Computed values

Cleavage fracture on a (111) plane decorated with Mn_Cu substitutional defects in cubic Cu in Fm-3m, #225 (1 Mn per 3 primitive in-plane unit cells (planar density 6.03 × 10¹⁴ cm⁻²), electrically neutral cell, fracture plane between layers initially 2.06 Å apart) was studied in RPBE on rescaled r²SCAN geometries (remark: not checked against measurements), where its change in the rigid work of separation per Mn atom (from the pure crystal's) equals 0.10 eV, its peak traction (in rigid separation, estimated at r2SCAN's peak opening) equals 17.7 GPa and its relative change in the peak traction (from the pure crystal's, estimated at r2SCAN's peak opening) equals 2.3 %.